Calculated properties

Task: estimate the hybrid DFT (HSE06) result for Mg<sub>2</sub>V<sub>3</sub>O<sub>8</sub> (space group #12) (+3% biaxial (001) strain at constant perpendicular cell length).
Answer: magnetic moment 0.08 μB/atom

Q: What does rVV10 give for BaSrTiRuO6 (space group F-43m) (+4.5% uniaxial strain along [111])?
A: The magnetic moment is 0.20 μB/atom.

Task: estimate the TASK result for Mn<sub>4</sub>VFeSn<sub>2</sub>N<sub>2</sub> (space group #139) (at the lattice parameters of Mn<sub>4</sub>VFeGe<sub>2</sub>N<sub>2</sub>) (remark: doubtful).
Answer: magnetic moment 1.22 μB/atom

Q: What does DFT (PBEsol) give for Co<sub>4</sub>CuIn<sub>5</sub> (space group #123)?
A: The magnetic moment is 0.15 μB/atom.